Calculated properties

TlYSe$_2$ in #166, gap: HSE06, wavelength: 589, thickness: 500
functional: r2SCAN+rVV10
calculated Kane energy at the minimum direct band gap: 0.81 eV

MgZnSi in F-43m
functional: DFT-HSE06
calculated electronic band gap: 0.00 eV

lithium selenogallate in #33
functional: DFT-PBE
E$_{form}$: -0.92 eV/atom

strontium silicofluoride in #148
functional: r2SCAN0
volume: 13.7 A^3/atom

Ti4Nb5Cu in R-3m
functional: DFT-r2SCAN
E$_{form}$: 0.05 eV/atom

bismuth(III) bromide in #84
functional: r2SCAN+D4
density: 6.04 g/cm3
energy relative to competing phases: 147 meV/atom
expt.: BiBr3 (P21/c): density 5720 kg/m³ (298 K)

stannite-type Cu2HgSnTe4
functional: DFT-r2SCAN
density: 6.56 g/cm3
energy relative to competing phases: 0 meV/atom
cohesion energy: 2.76 eV/atom
expt.: density 6.81 g/cm³ (tetragonal, calculated from lattice parameters, X-ray diffraction)

Fe$_3$Sn$_2$Sb in #191
functional: DFT-PBE
volume: 18.3 A^3/atom

Mn2NiGe2 in Pmma
functional: DFT-r2SCAN
density: 7.27 g/cm3
energy relative to competing phases: 33 meV/atom
cohesion energy: 3.99 eV/atom
D(E$_F$): 0.45 per eV per atom

Rb$_2$NaAu$_3$As$_2$ in #160
functional: r2SCAN+rVV10
density: 7.26 g/cm3
energy relative to competing phases: 20 meV/atom
cohesion energy: 3.04 eV/atom

CsCl-type strontium monosulfide
functional: r2SCAN+rVV10
magnetic moment: 0.00 μB per atom

Y$_2$GeI$_2$ in #164
functional: DFT-HSE06
calculated lowest direct bandgap: 0.99 eV

As2S3 in P63cm
functional: r2SCAN+rVV10
magnetic moment: 0.00 μB per atom

CaAc$_2$Sb$_4$ in #115
functional: DFT-PBE
E$_{form}$: -0.90 eV/atom

La$_3$Pt$_4$Ge$_4$ in #44
functional: DFT-r2SCAN
volume: 21.8 A^3/atom

Nb$_4$C$_3$ in #221
functional: DFT-r2SCAN
density: 7.69 g/cm3
energy relative to competing phases: 178 meV/atom
cohesion energy: 7.44 eV/atom
D(E$_F$): 0.60 per eV per atom